First-principles data

PET-MAD-S 1.6 (machine-learned potential) run on BaCa₃SbTe₂Cl (Immm) (remark: doubtful: the cell and its end members may not have kept one structure) finished: energy of mixing from Ba4SbTe2Cl and Ca4SbTe2Cl in the I4/mmm structure = 32.23 meV/atom